First-principles data

r²SCAN predicts that ordered BeSnAs$_{0.5}$P$_{1.5}$ (C2) has an rms vibrational amplitude of beryllium along a single axis at T = 0 K of 0.068 Å, an rms vibrational amplitude of tin along a single axis at T = 0 K of 0.036 Å, an rms vibrational amplitude of arsenic along a single axis at T = 0 K of 0.040 Å and an rms vibrational amplitude of phosphorus along a single axis at T = 0 K of 0.048 Å.
HSE06 predicts that Ba$_{4}$P$_{2}$Se (I4$_{1}$/amd) has an optical permittivity ε$_{opt}$ of 5.89, a RI of 2.43, a linear birefringence of 0.121, a normal-incidence reflectance below the band gap of 0.173 and an electronic polarizability α$_{e}$ of 40.0 Å³ per formula unit.
r2SCAN + SOC gives electrons in Ba(BF4)F (Pmn21) a thermopower S with 1e+18 carriers/cm³ at 300 K of -428 μV/K, a thermopower S with 1e+19 carriers/cm³ at 300 K of -235 μV/K, a thermopower S with 1e+20 carriers/cm³ at 300 K of -81 μV/K and a thermopower S with 1e+21 carriers/cm³ at 300 K of -37 μV/K.
r2SCAN and r2SCAN+rVV10 gives the Sr-Mg-Bi compound SrMg$_{2}$Bi$_{2}$ (P$\bar{3}$m1) an optical permittivity ε$_{opt}$ of 10.2, an ionic dielectric constant ε$_{ion}$ of 5.22, a RI of 3.20, a linear birefringence of 0.002, a normal-incidence reflectance below the band gap of 0.274 and an electronic polarizability α$_{e}$ of 28.5 Å³ per formula unit.